DFT results

At the optB88-vdW//r²SCAN+rVV10 level, the reaction O-H* + Ru(EtCp)2 → O-Ru(EtCp)* + EtCpH (Ru(EtCp)2 = bis(ethylcyclopentadienyl)ruthenium) at a full inhibitor layer of (dimethylamino)trimethylsilane (bound by SiMe3(NMe2) + H* → SiC3H9* + C2H7N; 2.8 per nm²) on OH-terminated wurtzite ZnO(0001) with a bridging hydroxyl density of 5.6 nm⁻² (slab cell with a surface area of 1.44 nm²) (remark: not checked against measurements; from a constrained structure, not a true saddle; the polar slab has an unscreened field) shows a transition-state energy (relative to the separated reactants) of 4.20 eV, an activation barrier (from the adsorbed state) of 4.86 eV and a shift of the transition-state energy by the inhibitor (inhibited less uninhibited surface, each at its best site) of 3.60 eV.